Computed values

Formula & Symmetry & System & observed & Functional & Remark & Result \\
\hline
rock salt aluminum nitride & - & - & AlN (P63mc): electronic permittivity = 4.6; AlN (wurtzite, P63mc): refractive index = 2.15 (300 K, infrared) & GGA-PBEsol & - & average electronic part of the relative permittivity 5.153; polarization-averaged long-wavelength refractive index 2.270; birefringence (ne − no) 0.000 \\
ferroelectric LiNbO3 & R3c & (11-20) surface, 7.7 Å film & - & GGA-PBEsol & - & ionization energy 7.2 eV \\
tungsten dioxide & - & thin (100)-oriented layer, thickness t ≈ 10 Å & - & GGA-PBEsol & - & E_vac − EF 6.0 eV \\
tantalum disilicide & P3112, #151 & point defect Mo_Ta, sublattice concentration 1/9 & - & GGA-PBE & - & D(E) averaged from about 0.4 eV below to about 0.4 eV above EF 0.300 states/eV per atom \\
Nb2AsP & Pc & - & - & PET-OMAD-S (machine-learned potential) & - & enthalpy of formation -0.9 eV/atom \\
γ-magnesium silver antimonide(110) surface & - & thickness t = 9.2 Å & - & GGA-PBEsol & - & E_vac − EF 4.0 eV \\
HfZrC2 & P4/nmm & neutral Zr-on-Hf antisite, 32-atom cell, from the pure elements & - & GGA-PBEsol & - & energy of formation 0.2 eV \\
BiNbS2Se2 & Pm, #6 & free-standing 2D crystal, 1 layer thick & - & PBE+D3(BJ) & - & E_vac − E_CBM 5.3 eV \\
GeCSi6(010) surface & Cm, #8 & thickness t = 5.6 Å & - & GGA-PBE & - & average nearest-neighbour interatomic distance 2.107 Å; slab thickness between the outermost nuclei 4.575 Å; shortest nearest-neighbor distance 1.786 Å \\
B2 HfRu(110) surface & - & thickness t = 11.3 Å & - & r²SCAN & doubtful: it includes the strain energy of another functional's geometry & surface energy σ 2.5 J m⁻² \\
Na2AlInSi4O12 & C2 & - & - & GGA-PBE & - & average electron effective mass 0.44 m_e \\
wurtzite indium antimonide(11-20) surface & P63mc, #186 & thickness t = 9.2 Å & - & PET-OMat-S+D3(BJ) (machine-learned potential) & - & surface energy σ 0.5 J m⁻² \\